DFT results

O₂₅P₆Si₅ in R3̄, Mn replacing Si
functional: DFT-HSE06
E(1+/0) - E_VBM: 0.54 eV
E_CBM - E(1+/0): 7.31 eV
E(0/1-) - E_VBM: 1.92 eV
E_CBM - E(0/1-): 5.93 eV
E(1-/2-) - E_VBM: 4.18 eV
E_CBM - E(1-/2-): 3.66 eV

Mg₀.₅Zn₀.₅SiP₂ in I4̄2d, substitutionally disordered alloy
functional: DFT-HSE06
separation between the VBM and the conduction-band edge close to wave vector (0.1, 0, 1): 2.28 eV

A-site-ordered perovskite Cu₃Fe₄O₁₂Sr (211) surface, O-terminated, with O beneath
functional: DFT-r2SCAN
workfunction: 6.39 eV

CsS₂Tm in R3̄m, Tm on the Cs site, in the growth that favours it most
functional: r²SCAN+rVV10 with HSE06 band edges
remark: further charges may be stable
E_form at the VBM (q = +2): -2.10 eV
E_form at the VBM (q = +1): 0.12 eV